DFT results

When the NiClI···AlClI₂ product complex formed by gas-phase ligand exchange between NiCl₂ and AlI₃ (on the triplet surface) is calculated with ωB97X-V, the Ni–Cl distance (bond broken in the reaction) is 2.42 Å, the nickel-chlorine bond order from Mayer analysis for the bond that the reaction breaks is 0.46, the Al–I distance (bond broken in the reaction) is 5.14 Å, the aluminum-iodine bond order from Mayer analysis for the bond that the reaction breaks is 0.00, the Ni-I bond distance (bond that forms during the reaction) is 2.41 Å and the Mayer bond order (MBO) of the Ni–I bond created during the reaction is 1.27. We ran ωB97X-D3(BJ) on the gas-phase protolysis NiCp(NO) + HCl → NiCl(NO) + CpH (remark: spin-contaminated) and found that its length of the newly formed Ni–Cl bond in the first product is 2.07 Å, its Mayer bond order of the new Ni-Cl bond in the first product is 1.08 and its q_Ni (Hirshfeld, product 1) is 0.26 e. We ran ωB97X-D3(BJ) on the gas-phase ligand exchange Ni(Me-amd)2 + SiH2Cl2 → Ni(Me-amd)Cl + SiH2ClN(C(CH3)(NCH3))(CH3) (Me-amd: N,N'-dimethylacetamidinate) and found that its length of the newly formed Ni–Cl bond in the first product is 2.13 Å, its Mayer bond order of the new Ni-Cl bond in the first product is 0.99, its q_Ni (Hirshfeld, product 1) is 0.36 e, its newly formed Si–N bond distance in product 2 is 1.79 Å, its MBO(Si–N) for the new bond in the second product is 1.37 and its Si Hirshfeld charge (product 2) is 0.33 e.